amorphous SiO2 film surface with an areal OH density of 4.1/nm², reaction [CH3O3S]* + HfCl4 → Cl* + [CH3O3S]HfCl3 at a full inhibitor layer of methanesulfonic acid (bound by MeSO3H + OH* → CH3SO3* + H2O; 3.4 per nm²), less one molecule per cell,, 1.45 nm² cell by ωB97M-V//r2SCAN+rVV10 (remark: not checked against measurements; an unconfirmed saddle; one patch of a glass that a learned potential made; the slab has a lower form) → TS energy relative to separated reactants -0.42 eV, activation barrier from the adsorbed state 0.99 eV
amorphous Al2O3 film surface with an areal OH density of 7.2/nm², reaction O-H* + Ru(tmm)(CO)3 → O-Ru(CO)3(tmm·H)* (Ru(tmm)(CO)3 = tricarbonyl(trimethylenemethane)ruthenium) at a full inhibitor layer of (dimethylamino)trimethylsilane (bound by SiMe3(NMe2) + H* → SiC3H9* + C2H7N; 2.7 per nm²), less one molecule per cell,, 1.11 nm² cell by HSE06-D3(BJ)//r2SCAN+rVV10 (remark: not checked against measurements; one patch of a glass that a learned potential made; the slab has a lower form) → TS energy relative to separated reactants 0.54 eV, activation barrier from the adsorbed state 1.36 eV, TS energy on the inhibited surface relative to that on the uninhibited surface, each at its best site -0.11 eV, ΔE_rxn (separated reactants → adsorbed products) -0.47 eV